When SrBi2O4 (C2/m) is calculated with rev-vdW-DF2, the formation energy from the elements is -1.89 eV/atom.
We ran r²SCAN on cubic Li2BeSn (F-43m, No. 216) and found that its volume is 14.7 A^3/atom.